Calculated properties

Task: estimate the HSE06 hybrid DFT result for Rh on Ga's site in InGaZnO4 in P2/m (with its cations ordered, in its lowest form at each charge) (remark: the supercell may bias an open shell's anisotropy; not checked against measurements).
Answer: lowest principal value of the elastic dipole (positive if it expands the crystal) (charge +1, Fermi level at the valence band top) 2.5 eV, middle principal value of the elastic dipole (positive if it expands the crystal) (charge +1, Fermi level at the valence band top) 6.4 eV and highest principal value of the elastic dipole (positive if it expands the crystal) (charge +1, Fermi level at the valence band top) 6.7 eV

Task: estimate the HSE06 hybrid DFT result for chlorine incorporated on the oxygen sublattice adjacent to the oxygen self-interstitial in corundum (alumina) (in its lowest form at each charge) (remark: not checked against measurements).
Answer: lowest principal value of the elastic dipole (positive if it expands the crystal) (charge -1, Fermi level at the valence band top) 20.3 eV, middle principal value of the elastic dipole (positive if it expands the crystal) (charge -1, Fermi level at the valence band top) 38.5 eV and highest principal value of the elastic dipole (positive if it expands the crystal) (charge -1, Fermi level at the valence band top) 46.0 eV